Simulation summary

MnFeGaO₄ (Imma) by r2SCAN+U shifted to the HSE06 gap -> refractive index extrapolated to infinite wavelength 2.12, high-frequency dielectric constant 4.48, n(589 nm) 2.25, optical birefringence (λ → ∞) 0.018, birefringence at 589 nm 0.046, photon energy at which the direct absorption coefficient reaches 1 μm⁻¹ 2.46 eV